Computed values

trirutile VTa2O6, lithium at the vanadium position, 1 in 4 by DFT-r2SCAN (remark: not the ground state) -> M_tot per cell 8 μ_B, largest local magnetic moment (spin contribution) 2.070 μ_B
monoclinic Al5InSb6 (Pm), neutral antimony-site vacancy (site 5 of 6), 24-atom cell by DFT-r2SCAN -> calculated energy of the lowest unoccupied state relative to the highest occupied state 0.000 eV
RbCaCl3 (P4/mbm) by mTASK -> calculated Eg^dir 8.413 eV
TeAsCl, oxygen at the chlorine position in a sheet, 1 in 12 by DFT-PBEsol (remark: doubtful) -> WF 5.30 eV
rhombohedral SnPb3S3Se (R3m), (11-20) facet, 8.4 Å film by DFT (LDA) -> calculated band gap Eg 0.98 eV
monoclinic Bi3TeSe3 (P21/m) by DFT-PBEsol -> density of electronic states g(E) within roughly 0.4 eV on either side of the Fermi level 0.324 states/eV per atom, shear modulus (VRH average) 12.36 GPa, Young's modulus (Voigt–Reuss–Hill average) 33.37 GPa, Poisson's ratio from the Hill-averaged bulk and shear moduli 0.350, vL (polycrystal) 2.701 km s⁻¹, polycrystalline shear wave velocity 1.298 km s⁻¹
monoclinic Mo2SSe2Te (C2/m), isolated sheet, 1 layer by DFT-r2SCAN (remark: doubtful: it includes the strain energy of another functional's geometry) -> E_f -0.65 eV per atom
tetragonal Cu2MoTi3 (P4/mmm), (110) facet, 8.9 Å film by DFT-r2SCAN -> WF 4.41 eV
orthorhombic Al3MoNb12 (Pmmm) by DFT-PBEsol -> density of electronic states g(E) within roughly 0.4 eV on either side of the Fermi level 0.993 states/eV per atom
trigonal VMoTe4 (P-3m1) by r2SCAN+rVV10 -> a-axis lattice constant 3.571 Å, lattice constant c 28.15 Å
cubic InCu6O8 (Fm-3m), lead at the indium position, 1 in 4 by DFT-PBEsol -> energy of substitution 1.49 eV
orthorhombic MoTa7Nb (Imm2) by DFT-HSE06 -> E_f -0.06 eV per atom